Calculated properties

An O atom (neighbours Ga at 1.84 Å (which has 3 O), Ga at 1.85 Å (4 O), In at 2.23 Å (5 O); 2.95 Å from the defect) at an O vacancy (charge +1; the missing O was bonded to 1 In and 2 Ga; nearest metals Ga at 1.8 Å, Ga at 2.1 Å, In at 2.3 Å, In at 3.1 Å and In at 3.5 Å) in amorphous oxide of In and Ga in the atomic ratio 2:1 was studied in HSE06 on r²SCAN geometries (remark: a learned potential made the glass; it may ionize in a larger cell; this form is never the stable one in HSE06), where its net s spin on the atom (in its PAW sphere) equals 0.006 electrons and its net p spin on the atom (in its PAW sphere) equals 0.042 electrons.
O$_{2}$* dissociation to 2 O* on Ir(111) pre-covered with 9.7 O atoms/nm² (A = 1.03 nm²) was studied in harmonic transition-state theory on rev-vdW-DF2 (remark: this method missed its lab check on clean surfaces' barriers; the barrier may be too high, as the path starts above the reactants' lowest state; the layer rearranges into a higher form than its reference, and a lower one may exist; the search may have missed a lower arrangement of the layer), where its log10 of the backward rate constant in s⁻¹ (300 °C, per site at unit coverages) equals 0.6.
the Σ31 (651)[-111] symmetric tilt grain boundary in CsCl-type IrAl was studied in PBEsol+SOC + Landauer transport (remark: the same calculation in r2SCAN missed its lab check on pure metals' clean boundaries; may not be converged), where its specific resistance equals 6.47 fΩ m², its mean electron reflection probability equals 66.5 % and its Landauer conductance per area equals 0.1028 ×10¹⁵ S/m².
Within r²SCAN molecular dynamics, one impact of a neutral 25 eV Ar atom on H/Si(100)-(2×1) (two H per dimer, one on each atom) (incident along the normal, aimed at a point 0.1 Å from the middle of the widest gap between the top atoms, on a line that passes 1.91 Å from Si 1.2 Å below the top and 0.15 Å from Si 2.5 Å below the top, slab at 0 K, depths below the host's highest atom, negative above it) (remark: one trajectory, not a mean) is found to have a gain in potential energy (at 1.2 fs) of -0.02 eV, a gain in potential energy (at 7.1 fs) of 0.03 eV, a gain in potential energy (at 13 fs) of 0.18 eV, a gain in potential energy (at 19 fs) of 0.77 eV, a gain in potential energy (at 25.1 fs) of 2.80 eV and a gain in potential energy (at 31.6 fs) of 7.74 eV.
Within HSE06, wurtzite GaN with 4.17% Sb on the cation sublattice (zero external stress, random alloy modelled by one Ga$_{46}$Sb$_{2}$N$_{48}$ SQS) (remark: not checked against measurements) is found to have a static permittivity perpendicular to c (at fixed strain) of 10.59 and a static permittivity along c (at fixed strain) of 11.89.
Within ωB97X-D3(BJ), gaseous In(OEt)3⁻ (doublet, anion of: triethoxoindium) is found to have a shortest In-O distance (center to ligand) of 2.070 Å, a longest In-O distance (center to ligand) of 2.082 Å, a smallest O-In-O angle of 101 degrees and a largest O-In-O angle of 107 degrees.
Within r²SCAN on HSE06 geometries, In on Al's site in alpha-Al2O3 (space group R-3c) (charge -1, spin 1/2, about C3 symmetry, nucleus: O with 3 Al at 1.82 to 1.93 Å and 1 In at 2.34 Å, 2.34 Å from the atom with the most spin, mean of 3 alike) (remark: this charge is never the stable one) is found to have a quadrupole coupling eQVzz/h of ¹⁷O of 2.32 MHz and a net spin on the atom (in its Voronoi cell) of 0.023 electrons.
Within r²SCAN ΔSCF, Hg incorporated on the Zn sublattice in zincite (ZnO) (charge 0, atom: Zn with 4 O at 1.97 to 1.99 Å, 5.2 Å from the defect) (remark: such values missed their lab check, which had only other elements) is found to have a core-level Zn 2p binding-energy shift (relative to the perfect crystal) of 0.05 eV, an initial-state part of the Zn 2p shift (relative to the perfect crystal) of 0.06 eV and a final-state (screening) part of the Zn 2p shift (relative to the perfect crystal) of -0.01 eV.